At the derived from displacements and Berry phases for the dielectric response (r2SCAN) level, Ti₂NiO₅ in C2/c, No. 15 shows a lowest polar phonon frequency of 154 cm-1.
According to derived from displacements and Berry phases for the dielectric response (r2SCAN+U), LiFeF4 in P21/c has a lowest polar phonon frequency of 147 cm-1.
At the derived from displacements and Berry phases for the dielectric response (r2SCAN+U) level, AlCr2V3O12 in C2/m shows a lowest polar phonon frequency of 137 cm-1.
At the derived from displacements and Berry phases for the dielectric response (r2SCAN+U) level, FeCaF₅ in C2/c, No. 15 shows a lowest polar phonon frequency of 118 cm-1.